Computed values

Compound  Case  Method  Remark  Result
V_N near the Si3N4/GaN interface on the polar faces of GaN  3.4 Å into the amorphous Si3N4 from interface 1, the Ga face, (0001), of GaN against Si3N4, total charge +2, reaction: H in the N vacancy → the vacancy + H on a nearby anion  HISS  one path at one site in one model; the reactants have a lower arrangement; not checked against measurements  Ea (forward) 1.80 eV; total-energy change from initial to final state -0.31 eV
gas-phase reaction Rh(CO)3(NO) → Rh(CO)2(NO) + CO  -  PBE0-D3(BJ)  not checked against measurements  BDE at 298 K 100.2 kJ/mol; entropy of reaction at 298 K and 1 bar 161 J/(mol K)
reaction 1/3 IrAl(s) + Al(CH3)2Cl(g) → 1/3 AlCl3(s) + 1/3 IrAl3(s) + 1/2 C(s) + 3/2 CH4(g)  -  RPBE//rev-vdW-DF2  this method missed its lab check, putting depositions too far uphill  ΔEel for the reaction -0.86 eV; Gibbs free energy of reaction at 200 °C and 1 bar partial pressure of each gas -0.71 eV; Gibbs free energy of reaction at 300 °C and 1 bar partial pressure of each gas -0.69 eV; Gibbs free energy of reaction at 400 °C and 1 bar partial pressure of each gas -0.66 eV
adlayer of CHC on Si-terminated TiSi2(111) in the C54 phase  1.36 nm² cell  r²SCAN+rVV10//rev-vdW-DF2  not checked against measurements; the surface itself rearranges  ΔEf per adsorbate at 4.4 nm^-2 vs. CH4(g) and H2(g), mean 3.29 eV; ΔEf per adsorbate at 5.9 nm^-2 vs. CH4(g) and H2(g), mean 3.24 eV; ΔEf per adsorbate at 7.3 nm^-2 vs. CH4(g) and H2(g), mean 3.34 eV; ΔEf per adsorbate at 8.8 nm^-2 vs. CH4(g) and H2(g), mean 3.47 eV; ΔEf per adsorbate at 11.7 nm^-2 vs. CH4(g) and H2(g), mean 3.69 eV